When HfTi3Si4 (space group Pm) (-1.5% biaxial strain in the (001) plane) is calculated with GGA-PBE, the average DOS within approximately ±0.2 eV of the Fermi level is 0.304 states/eV per atom, the energy relative to the unstrained structure is 6.189 meV/atom and the mean in-plane normal stress in the tension-positive convention is -4.299 GPa.
When columbite-type CaNb₂O₆ (biaxially strained by -0.75% in the (001) plane) is calculated with DFT-LDA (remark: doubtful), the directional harmonic mean hole mass ⟨1/mh*⟩⁻¹ is 1.820 m_0.
When YBO₃ (space group R3̄c) is calculated with SevenNet-0 (machine-learned potential) (remark: without LO-TO splitting), the top zone-centre optical mode is 801 cm^-1.
When Na₂HgO₂ (space group I4/mmm) (biaxially strained by +0.8% in the (001) plane) is calculated with DFT-LDA, the calculated Eg is 1.55 eV.